Calculated properties

compound	space group	case	functional	computed band gap E_g [eV]
rhombohedral Ba4 Sr1 Te5	R3̄m	-	B1WC	2.40
hexagonal Fe₃Ge	-	+2.4% uniaxial strain along [0001], other dimensions held	PBEsol+DMFT	0.00
GeBiSbSe4	Pm	Pm order with 67% unlike pairs	HSE06	0.40
monoclinic Co1 Mo1 Ru1	P2₁/m	-	HSE06	0.00
monoclinic S1 Se2 Te3 Zn6	Pm	-1.5% biaxial strain in the (001) plane	r2SCAN+rVV10	1.45
tetragonal Bi2 Cl1 O4 Tm1	P4/mmm	-	r²SCAN	0.00
C51H33Cl3O4S4	P1	-	LMBJ	3.37
tetragonal C4 N4 Ni1 Zn1	P4₂/mcm	at 9 GPa	AM05	2.51